Simulation summary

According to DFT-r2SCAN, the (100) surface of rutile germanium dioxide (No. 136) (slab thickness = 8.9 Å) has an ionisation energy of 8.88 eV. At the PW91 level, the (010) surface of m-hafnium oxide (slab thickness = 10.4 Å) (remark: doubtful: the cell's symmetry or starting geometry may have kept it from a lower structure) shows an ionisation energy of 3.76 eV. According to DFT-PBEsol, the (11-20) surface of anti-CdCl2-type Cs2O (R-3m) (14.4 Å film) has an ionisation energy of 2.23 eV. According to r2SCAN+D3(BJ), a nanosheet of MoSSe (No. 156) (2-layer) has an ionisation energy of 5.99 eV. At the HSE06@PBE level, the (11-20) surface of Al2CS (No. 156) (slab thickness = 8.6 Å) shows an ionisation energy of 5.22 eV. At the HSE06@PBE level, the (100) surface of GaAl4As5 (Imm2) (8.1 Å film) shows an ionisation energy of 5.69 eV. At the DFT-PBEsol level, the (100) surface of zirconia (ZrO2) (No. 137) (slab thickness = 7.2 Å) shows an ionisation energy of 5.88 eV. At the DFT-PBEsol level, a slab model of the (100) surface of magnesium fluoride (MgF2) (approximately 9 Å thick) shows an ionisation energy of 9.47 eV. According to SCAN, the (100) surface of RbGeCl3 (P21/m) (16.4 Å film) has an ionisation energy of 6.10 eV. At the DFT-PBE level, the (100) surface of ordered Sn0.5Ge0.5O2 (No. 65) (slab thickness = 6.5 Å) shows an ionisation energy of 8.14 eV. According to DFT-PBEsol, the (11-20) surface of ordered In0.5Al0.5Sb (No. 160) (slab thickness = 6.7 Å) has an ionisation energy of 4.79 eV. According to DFT-PBEsol, a sheet of Zn2PBr (remark: doubtful) has an ionisation energy of 4.30 eV. At the DFT-HSE06 level, a nanosheet of Mg3Br4Cl2 shows an ionisation energy of 8.41 eV. At the DFT-PBE level, the (11-20) surface of Zn3SSeTe (P3m1) (8.2 Å film) shows an ionisation energy of 5.54 eV. According to DFT-PBE, the (110) surface of zirconium silicate (ZrSiO4) (No. 141) (slab thickness = 9.4 Å) has an ionisation energy of 7.84 eV. At the DFT-HSE06 level, the (010) surface of beta-platinum(II) iodide (slab thickness = 17.0 Å) shows an ionisation energy of 6.08 eV. At the DFT-r2SCAN level, the (11-20) surface of Ga2AlAs2Sb (No. 156) (slab thickness = 4.1 Å) shows an ionisation energy of 5.45 eV. According to revPBE, the (11-20) surface of ordered Mg0.5Zn0.5O (No. 156) (slab thickness = 9.8 Å) has an ionisation energy of 5.62 eV. At the DFT (LDA) level, a nanosheet of ordered PtSe1.5Te0.5 (No. 156) (1 monolayer) (remark: doubtful) shows an ionisation energy of 5.19 eV. According to DFT-r2SCAN, a nanosheet of ordered Hf0.75Zr0.25Se1.25S0.75 has an ionisation energy of 6.11 eV. According to DFT (LDA), a nanosheet of silver tetrachloroaluminate (AgAlCl4) (No. 12) (3-layer) has an ionisation energy of 6.61 eV. At the PBE+D3(BJ) level, a nanosheet of BiSbTeSe2 (remark: doubtful) shows an ionisation energy of 5.82 eV. At the PBE+D4 level, the (11-20) surface of CuPt-ordered In0.5Ga0.5Sb (slab thickness = 6.7 Å) shows an ionisation energy of 4.51 eV. According to revPBE, the (11-20) surface of InGaNAs (No. 156) (slab thickness = 5.6 Å) has an ionisation energy of 4.63 eV.